Formula	Symmetry	Method	Remark	ΔE_mix vs. Cmce P and Cmce As [meV per atom]
triclinic As5P3	P1	GGA-PBEsol	doubtful: it includes the strain energy of another functional's geometry	38.58